* InGaZnO4 (space group P2/m), vacancy of In, Ga and Zn ordered in rows, charge 0, spin 1/2, on the In site with 6 O at a mean 2.19 Å, about C1 symmetry, nucleus: O with 1 O at 1.31 Å, 1 Zn at 2.22 Å and 1 In at 2.39 Å, 1.31 Å from the atom with the most spin: PBEsol on HSE06 geometries (remark: the state is in doubt) isotropic ¹⁷O hyperfine coupling a -22.2 MHz, axial ¹⁷O hyperfine coupling b (A∥ = a + 2b) -74.4 MHz, net spin on the atom (in its Voronoi cell) 0.442 electrons
* α-quartz SiO2(0001) with 9.7 F per nm², etch step (*O)2SiF2 + HF(g) + HF(g) → (*O)SiF3 + *OH + HF(g) (HF breaking the Si-O back bond, with a second HF as the proton's relay), 1.44 nm² cell: HSE06-D3(BJ)//r²SCAN+rVV10 with a ωB97M-V cluster correction (remark: not checked against measurements) co-adsorption energy of both molecules before reaction (negative if bound) -0.52 eV, reaction energy (from the separated reactants to the separated products) -0.01 eV, reaction energy (from the separated reactants to the adsorbed products, before desorption) -0.26 eV